Computed values

crystal, symmetry, case, theory, remark, result
AlGa₂InAs₄, "Amm2, no. 38", -2% uniaxial strain along [100], PET-OMat-S (machine-learned potential), -, total energy per atom referenced to zero strain 2.856 meV/atom; uniaxial stress (tension positive) -1.840 GPa
ZnVN2, R-3m, -, TM, -, V/N 9.3 Å³ per atom
SnHfPb₂O₆, "R3, no. 146", -, DFT-r2SCAN, doubtful: two programs disagree under PBEsol, average electron effective mass 0.85 m_0
Ni3AuIn4, Im-3m, -, DFT-HSE06, -, lowest zone-center optical phonon frequency (negative if imaginary) 20.80 cm^-1